silicon vacancy (V_Si) in the vicinity of the Si(001)-Si4O5N2 interface, 3.4 Å into Si from interface 1, 4-fold Si-coordinated site | HSE06 (remark: one site in one model; one charge is only metastable; a nearby site is lower; a lower state of another sort isn't counted; this method missed its lab check) | vertical CTL (+2 → +1) referenced to the Si VBM: 0.03 eV | E_rel (q: +2 → +1, after the vertical transition): 0.17 eV | ΔQ = (Σ mi ΔR_i²)^½ between charge states +2 and +1: 2.7 amu^½ Å